Simulation summary

Crystal & Functional & Remark & Electronic dielectric constant & Static dielectric constant \\
\hline
non-crystalline SiO$_{2}$-MgO (45 mol% MgO, balance SiO$_{2}$) & r²SCAN+rVV10 & a learned potential made the glass & 2.47 & 6.40 \\
a-Si₀.₈₆Zn₀.₁₄Ox & r²SCAN+rVV10 & a learned potential made the glass & 2.28 & 4.50 \\
non-crystalline La$_{2}$O$_{3}$-TiO$_{2}$ (37 mol% La$_{2}$O$_{3}$, balance TiO$_{2}$) & r²SCAN+rVV10 & a learned potential made the glass & 4.53 & 25.4 \\
non-crystalline Hf$_{0.57}$Si$_{0.43}$O$_{x}$N$_{y}$ (N/(N+O) = 0.12) & r²SCAN+rVV10 & a learned potential made the glass & 3.69 & 12.8 \\
non-crystalline Si$_{0.72}$Y$_{0.28}$O$_{x}$N$_{y}$ (N/(N+O) = 0.1) & r²SCAN+rVV10 & a learned potential made the glass & 2.89 & 8.63 \\
non-crystalline SiO$_{2}$-CaO-ZrO$_{2}$-B$_{2}$O$_{3}$ (20.8 mol% CaO, 17.7 mol% ZrO$_{2}$ and 4.2 mol% B$_{2}$O$_{3}$, balance SiO$_{2}$) & r²SCAN+rVV10 & a learned potential made the glass & 2.70 & 7.93 \\
amorphous Sn45In35Zr14Ge6 oxide & r²SCAN+rVV10 & a learned potential made the glass & 4.30 & 16.4 \\
amorphous Si15Ge12Te38Se35 & r²SCAN+rVV10 & a learned potential made the glass & 8.54 & 14.5 \\
non-crystalline HfO$_{2}$-La$_{2}$O$_{3}$-Ta$_{2}$O$_{5}$ (14.6 mol% La$_{2}$O$_{3}$ and 12 mol% Ta$_{2}$O$_{5}$, balance HfO$_{2}$) & r²SCAN+rVV10 & a learned potential made the glass & 4.33 & 21.6 \\
non-crystalline Hf$_{0.89}$La$_{0.11}$O$_{x}$N$_{y}$ (N/(N+O) = 0.05) & r²SCAN+rVV10 & a learned potential made the glass & 4.52 & 21.3 \\
non-crystalline B–H (60 at.% B and 40 at.% H, 1.435 g/cm3) & r²SCAN+rVV10 & a learned potential made the glass & 5.07 & 6.04 \\
non-crystalline In$_{2}$O$_{3}$-SnO$_{2}$-SiO$_{2}$ (37 mol% In$_{2}$O$_{3}$ and 8.2 mol% SiO$_{2}$, balance SnO$_{2}$) & r²SCAN+rVV10 & a learned potential made the glass & 4.26 & 15.8 \\